Simulation summary

We ran r²SCAN on orthorhombic AuCuGd [Imm2, #44] and found that its maximum on-site magnetic moment is 7.11 μB, its magnetization is 0.00 T, its abs(P(EF)) is 4 % and its lowest energy among non-FM spin configurations, referenced to FM is 0.0 meV per magnetic atom.
When Pt2IrO4 [P42/mmc] is calculated with r²SCAN, the maximum on-site magnetic moment is 0.52 μB, the magnetization is 0.17 T, the abs(P(EF)) is 23 % and the lowest energy among non-FM spin configurations, referenced to FM is 13 meV per magnetic atom.
We ran r²SCAN+U on trigonal Cr₂Au₃F₁₂ [P3̄1m, #162] and found that its maximum on-site magnetic moment is 2.34 μB, its magnetization is 0.10 T and its lowest energy among non-FM spin configurations, referenced to FM is -56 meV per magnetic atom.
We ran r²SCAN on monoclinic Mn₆Ba₅C₂P₆ [Pm, #6] and found that its maximum on-site magnetic moment is 3.69 μB, its magnetization is 0.00 T, its abs(P(EF)) is 1 % and its lowest energy among non-FM spin configurations, referenced to FM is -460 meV per magnetic atom.
When orthorhombic CrIClF [Fddd, #70] is calculated with r²SCAN+U, the maximum on-site magnetic moment is 2.48 μB, the magnetization is 0.00 T and the lowest energy among non-FM spin configurations, referenced to FM is -13 meV per magnetic atom.
We ran r²SCAN+U on orthorhombic CoNi₂K₂F₉ [Cmmm, #65] and found that its maximum on-site magnetic moment is 3.11 μB, its magnetization is 0.00 T and its lowest energy among non-FM spin configurations, referenced to FM is -114 meV per magnetic atom.
When monoclinic FeNa₂O₃ [C2/c, #15] is calculated with r²SCAN+U, the maximum on-site magnetic moment is 3.14 μB, the magnetization is 0.00 T and the lowest energy among non-FM spin configurations, referenced to FM is -67.5 meV per magnetic atom.
When trigonal IrAlBiO₆ [P3̄1c, #163] is calculated with r²SCAN, the maximum on-site magnetic moment is 1.01 μB, the magnetization is 0.00 T and the lowest energy among non-FM spin configurations, referenced to FM is -84.5 meV per magnetic atom.